Computed values

| compound | case | theory | remark | G_rel of the 2nd TS (H transfer, 25 °C, reference: reactants at infinite separation) [kJ/mol] |
|---|---|---|---|---|
| cleavage of the In–O bond by H₂O₂ (O–O bond retained) in water for the InF₂(H₂O)-OIn(OH)₂(H₂O) cluster model of In₂O₃ | pathway with the entering group first bound to the metal, at 1 M etchant with 3 more explicit waters | ωB97M-V/C-PCM//B3LYP-D4 | this method missed its lab check; in ωB97M-V/SMD it lies below a neighboring minimum, so is no barrier from that side; includes the metal's uptake of water; the metal may hold too few waters; forms with a further bridge, which can be much lower, were left out | -99.7 |